{"formula": "Ti-terminated C49 TiSi2(010) / 8 F atoms per nm² / Si2-terminated C49 TiSi2(010) junction", "case": "layers listed bottom to top, close-packed directions aligned", "xc": "RPBE", "remark": "the same calculation in r2SCAN missed its lab check; an idealized interface; the parted faces rebuild", "W_sep at the weakest cut [J/m^2]": 0.46}
{"formula": "Σ21 coincidence site lattice (541)[-111] symmetric tilt boundary in face-centred cubic Cu", "xc": "RPBE", "remark": "not checked against measurements", "interfacial work of separation [J/m^2]": 2.03}
{"formula": "(102)[010] STGB in rutile TiO2", "xc": "GGA-PBEsol", "remark": "not checked against measurements; may depend on the cell's size", "interfacial work of separation [J/m^2]": 1.68}
{"formula": "Σ61 (954)[-111] symmetric tilt grain boundary in fcc Rh", "xc": "RPBE", "remark": "not checked against measurements", "interfacial work of separation [J/m^2]": 3.07}
{"formula": "Σ25 (430)[001] symmetric tilt grain boundary in rock-salt TiN", "xc": "r²SCAN", "remark": "not checked against measurements", "interfacial work of separation [J/m^2]": 2.46}
{"formula": "(11-24)[1-100] symmetric tilt grain boundary in AlB2-type TiB2", "xc": "RPBE", "remark": "not checked against measurements; a lower structure may exist; the cut leaves faces that lie above the crystal's plain ones", "interfacial work of separation [J/m^2]": 4.39}
{"formula": "Os (hcp) bicrystal with a (20-25) symmetric tilt boundary, rotation axis [1-210]", "xc": "RPBE", "remark": "not checked against measurements; a lower structure may exist; the cut leaves faces that lie above the crystal's plain ones; may depend on the cell's size", "interfacial work of separation [J/m^2]": 5.35}
{"formula": "the (1 1 12)[1-10] symmetric tilt grain boundary in C11b WSi2", "xc": "RPBE", "remark": "not checked against measurements", "interfacial work of separation [J/m^2]": 2.40}
{"formula": "Σ13 [001](510) symmetric tilt boundary in CsCl-type RhAl", "xc": "RPBE", "remark": "not checked against measurements", "interfacial work of separation [J/m^2]": 3.13}
{"formula": "Al-terminated θ-CuAl2(110)/O/Al2-terminated θ-CuAl2(110) junction with 14.7 O atoms/nm²", "case": "layers listed bottom to top, close-packed directions aligned", "xc": "GGA-PBEsol", "remark": "the same calculation in r2SCAN missed its lab check; an idealized interface; the parted faces rebuild; a lower structure may exist", "W_sep at the weakest cut [J/m^2]": 1.53}
{"formula": "Σ9 (7 7 10)/(-1 -1 14)[1-10] asymmetric tilt grain boundary in bcc Mo", "xc": "RPBE", "remark": "not checked against measurements", "interfacial work of separation [J/m^2]": 3.81}
{"formula": "Σ59 (553)[1-10] symmetric tilt grain boundary in CsCl-type IrAl", "xc": "RPBE", "remark": "not checked against measurements", "interfacial work of separation [J/m^2]": 2.82}
{"formula": "Σ67 (776)[1-10] symmetric tilt grain boundary in bcc Ta", "xc": "RPBE", "remark": "not checked against measurements; may depend on the cell's size", "interfacial work of separation [J/m^2]": 3.79}
{"formula": "(11-21) TB in WC-type TaN", "xc": "GGA-PBEsol", "remark": "not checked against measurements", "interfacial work of separation [J/m^2]": 4.93}
{"formula": "the Σ19 (116)[1-10] symmetric tilt grain boundary in CsCl-type RuAl", "xc": "r²SCAN", "remark": "not checked against measurements; may not be converged", "interfacial work of separation [J/m^2]": 3.75}
{"formula": "W/S/W sandwich with bcc (110) leads and an S coverage of 3.5 atoms/nm²", "case": "layers listed bottom to top, close-packed directions aligned", "xc": "GGA-PBEsol", "remark": "the same calculation in r2SCAN missed its lab check; an idealized interface", "W_sep at the weakest cut [J/m^2]": 4.96}
{"formula": "Σ7 (321)[-111] symmetric tilt grain boundary in diamond-cubic Si", "xc": "GGA-PBEsol", "remark": "not checked against measurements", "interfacial work of separation [J/m^2]": 2.48}
{"formula": "Σ83 (119)[1-10] symmetric tilt grain boundary in rock-salt HfN", "xc": "GGA-PBEsol", "remark": "not checked against measurements; the cut leaves faces that lie above the crystal's plain ones; may depend on the cell's size", "interfacial work of separation [J/m^2]": 2.38}
{"formula": "the (22-41) twin boundary in WC-type MoP", "xc": "GGA-PBEsol", "remark": "not checked against measurements", "interfacial work of separation [J/m^2]": 3.56}
{"formula": "fluorite-type CoSi2(111)/Cl (3.3 nm⁻²)/CoSi2(111) junction with both leads Si-terminated", "case": "stacking from bottom to top, close-packed rows parallel, leads aligned", "xc": "r²SCAN", "remark": "this method missed its lab check; an idealized interface; the parted faces rebuild; a lower structure may exist", "W_sep at the weakest cut [J/m^2]": 1.59}
{"formula": "the Σ9 (111)/(-1-15)[1-10] asymmetric tilt grain boundary in rock-salt TaC", "xc": "r²SCAN", "remark": "not checked against measurements", "interfacial work of separation [J/m^2]": 3.97}
{"formula": "Re (hcp) bicrystal with a (30-31) symmetric tilt boundary, rotation axis [1-210]", "xc": "GGA-PBEsol", "remark": "not checked against measurements; may depend on the cell's size", "interfacial work of separation [J/m^2]": 5.63}
{"formula": "the Σ27 (115)[1-10] symmetric tilt grain boundary in fcc Al", "xc": "RPBE", "remark": "not checked against measurements", "interfacial work of separation [J/m^2]": 1.39}
{"formula": "the Σ5 (001) twist grain boundary in fcc Ag", "xc": "r²SCAN", "remark": "not checked against measurements", "interfacial work of separation [J/m^2]": 1.56}
{"formula": "(314) twin boundary in MoSi2 with the C11b structure", "xc": "GGA-PBEsol", "remark": "not checked against measurements", "interfacial work of separation [J/m^2]": 3.25}
{"formula": "Σ15 (5-12)[11-2] symmetric tilt grain boundary in diamond-cubic Ge", "xc": "HSE", "remark": "not checked against measurements; may depend on the cell's size", "interfacial work of separation [J/m^2]": 1.56}
{"formula": "bcc Mo(110) / 28.3 O atoms per nm² / bcc W(110) junction", "case": "bottom layer first, strain at most 0.3%, close-packed rows parallel", "xc": "r²SCAN", "remark": "this method missed its lab check; an idealized interface; the parted faces rebuild", "W_sep at the weakest cut [J/m^2]": 0.88}
{"formula": "the fcc Ir(111) / 3.5 F atoms per nm² / fcc Ir(111) junction", "case": "listed from the bottom up, close-packed rows parallel, the two leads aligned", "xc": "GGA-PBEsol", "remark": "the same calculation in r2SCAN missed its lab check; an idealized interface", "W_sep at the weakest cut [J/m^2]": 3.94}
{"formula": "the Σ17 (410)[001] symmetric tilt grain boundary in L12 Al3Sc", "xc": "GGA-PBEsol", "remark": "not checked against measurements", "interfacial work of separation [J/m^2]": 2.39}
{"formula": "BCC Mo(110)/FCC Cu(111) contact with 7.8 × 10¹⁴ atoms/cm² of interfacial fluorine", "case": "listed bottom to top, common cell with 11:14 surface unit cells, peak strain 1.7%, successive crystals' close-packed directions rotated 4°", "xc": "GGA-PBEsol", "remark": "the same calculation in r2SCAN missed its lab check; an idealized interface", "W_sep at the weakest cut [J/m^2]": 1.78}
{"formula": "the (21-32) twin boundary in hcp Ru", "xc": "GGA-PBEsol", "remark": "not checked against measurements", "interfacial work of separation [J/m^2]": 5.28}
{"formula": "Σ9 (114)[1-10] symmetric tilt grain boundary in diamond-cubic C", "xc": "r²SCAN", "remark": "not checked against measurements; a lower structure may exist", "interfacial work of separation [J/m^2]": 7.72}